Computed values

CsRbSnBr6 in F-43m, #216 by r2SCAN+SOC (remark: doubtful: it includes the strain energy of another functional's geometry) → enthalpy of mixing ΔH_mix from the Fm-3m end members Rb2SnBr6 and Cs2SnBr6 1.414 meV atom⁻¹